At the WC level, intermetallic Ni<sub>2</sub>Cu<sub>3</sub>Al [Pm] ((001) in-plane biaxial strain of +2.4%) shows a net magnetization of 0.1 μB per atom.
According to r2SCAN meta-GGA, Mn3NiSi2O8 [Imma] has a net magnetization of 0.2 μB per atom.
At the rev-vdW-DF2 level, chromium iron selenide (CrFeSe<sub>2</sub>) [P-4m2] shows a net magnetization of 0.6 μB per atom.
According to WC, potassium iron hafnium oxide (KFeHf<sub>2</sub>O<sub>6</sub>) [Amm2] (remark: not the ground state) has a net magnetization of 0.5 μB per atom.
At the PBE+U level, manganese oxide (MnO) [P4<sub>2</sub>/mmc] (with the lattice vectors of CuO) shows a net magnetization of 2.0 μB per atom.
At the HSE06 hybrid DFT level, Ba<sub>2</sub>SbVO<sub>6</sub> [P4/mmm] shows a net magnetization of 0.2 μB per atom.
According to DFT-LDA, FePtNi6 [P4/mmm] (+2.25% shear strain between [100] and [001]) has a net magnetization of 0.8 μB per atom.
According to GGA-PBEsol, rubidium chromium fluoride (Rb<sub>2</sub>CrF<sub>6</sub>) [Fm-3m] has a net magnetization of 0.2 μB per atom.
At the r2SCAN meta-GGA level, ordered MnS<sub>0.5</sub>Se<sub>0.5</sub> [P-6m2] shows a net magnetization of 0.0 μB per atom.
According to GGA-PBE, intermetallic PtNi<sub>2</sub> [Immm] has a net magnetization of 0.6 μB per atom.
As measured, Fe0.5Ni0.5 (alloy, Fm-3m) has a saturation moment per atom of 1.56 μB (single crystal, 300 K, disordered, volume magnetization). According to GGA-PBEsol, L10 NiFe [P4/mmm] has a net magnetization of 1.6 μB per atom.
According to LAK, tungsten vanadium selenide (WVSe<sub>4</sub>) [P-6m2] (-1.5% [1-100] uniaxial strain) has a net magnetization of 0.2 μB per atom.
According to PBE+U, magnesium vanadium iron oxide (Mg<sub>2</sub>VFeO<sub>5</sub>) [C2] has a net magnetization of 0.2 μB per atom.
At the WC level, ErP [Fm-3m] (remark: not the ground state) shows a net magnetization of 1.4 μB per atom.
According to GGA-PBEsol, FeOsBi2I2 [P2/m] (remark: doubtful) has a net magnetization of 0.1 μB per atom.
According to r2SCAN meta-GGA, titanium yttrium scandium oxide (TiYSc<sub>2</sub>O<sub>6</sub>) [R32] has a net magnetization of 0.1 μB per atom.
At the GGA-PBEsol level, Cu2ZnSnO4 [P-3m1] (-0.8% biaxial strain in the (0001) plane) (remark: doubtful) shows a net magnetization of 0.1 μB per atom.
According to PBE+U, K2MnCo2O4 [Cc] has a net magnetization of 0.0 μB per atom.
According to WC, intermetallic CoAg<sub>2</sub>Cu [Pmm2] has a net magnetization of 0.4 μB per atom.
According to r2SCAN+rVV10, TiMoS2Te2 [P-6m2] (+0.75% biaxial strain in the (0001) plane) has a net magnetization of 0.0 μB per atom.
At the rSCAN level, Mn3NiN [P-4m2] (+2.4% biaxial strain in the (001) plane) shows a net magnetization of 0.0 μB per atom.
At the DFT-LDA level, intermetallic MnFe<sub>4</sub>Co<sub>2</sub> [Fmm2] shows a net magnetization of 2.0 μB per atom.
According to GGA-PBEsol, H<sub>2</sub>MnFeO<sub>4</sub> [Pmc2<sub>1</sub>] (external pressure of 2 GPa) has a net magnetization of 0.1 μB per atom.
According to r2SCAN meta-GGA, CoNiSi2 [Pmm2] has a net magnetization of 0.1 μB per atom.